With GGA-PBEsol, we obtain for MoPdGe (P4/nmm) a density ρ of 9.776 g/cm3, a ⟨d<sub>NN</sub>⟩ of 2.568 Å, an a-axis lattice constant of 3.756 Å, a unit-cell parameter c of 6.621 Å and a ⟨d<sub>NN</sub>⟩ (Mo site, 12-fold coordination) of 2.738 Å.
With GGA-PBEsol, we obtain for Sr2HfTiO6 (Fm-3m) (remark: doubtful: the cells may differ in a second way, such as a distortion that only some of them made, so their differences needn't come from the stated change) a density ρ of 6.471 g/cm3 and a ⟨d<sub>NN</sub>⟩ of 2.133 Å.
With GGA-PBEsol, we obtain for ordered AlP<sub>0.5</sub>As<sub>0.5</sub> (Ima2) a density ρ of 3.058 g/cm3, a ⟨d<sub>NN</sub>⟩ of 2.397 Å, an a-axis lattice constant of 7.889 Å, a b-axis lattice constant of 7.891 Å and a unit-cell parameter c of 11.16 Å.
With GGA-PBE, we obtain for BaCd<sub>3</sub>Se<sub>4</sub> (Pm-3m) a density ρ of 5.867 g/cm3, a ⟨d<sub>NN</sub>⟩ of 3.035 Å, an a-axis lattice constant of 6.071 Å and a ⟨d<sub>NN</sub>⟩ (Se site, 6-fold coordination) of 3.035 Å.
Calculations on FePd<sub>3</sub>Co<sub>3</sub>Al (P-4m2) with GGA-PBEsol yield a density ρ of 9.525 g/cm3, a ⟨d<sub>NN</sub>⟩ of 2.575 Å, an a-axis lattice constant of 3.737 Å, a unit-cell parameter c of 7.227 Å and a ⟨d<sub>NN</sub>⟩ (Co site, 12-fold coordination) of 2.605 Å.
With PBE+D3(BJ), we obtain for ReSSe (P3m1) a density ρ of 9.256 g/cm3, a ⟨d<sub>NN</sub>⟩ of 2.450 Å, an a-axis lattice constant of 3.141 Å, a unit-cell parameter c of 24.97 Å and a ⟨d<sub>NN</sub>⟩ (Re site, 6-fold coordination) of 2.469 Å.
Calculations on TiSi3C4 (P3m1) with GGA-PBEsol yield a density ρ of 3.398 g/cm3, a ⟨d<sub>NN</sub>⟩ of 1.908 Å, an a-axis lattice constant of 3.127 Å, a unit-cell parameter c of 10.40 Å and a ⟨d<sub>NN</sub>⟩ (Ti site, 4-fold coordination) of 2.002 Å.
Calculations on Ta<sub>2</sub>NbC<sub>3</sub> (C2/m) with GGA-PBEsol yield a density ρ of 12.39 g/cm3, a ⟨d<sub>NN</sub>⟩ of 2.212 Å, an a-axis lattice constant of 13.69 Å, a b-axis lattice constant of 3.142 Å, a unit-cell parameter c of 6.286 Å and a conventional-cell β of 103.3 deg.